Calculated properties

At the rev-vdW-DF2 level, CH3 adsorbed on Al/Sc-terminated Al3Sc(111) precovered with 10.3 Sc per nm² (1.16 nm² cell) shows a shortest bond from adsorbate C to surface Sc of 2.46 Å and a C-H bond length within the adsorbate of 1.12 Å.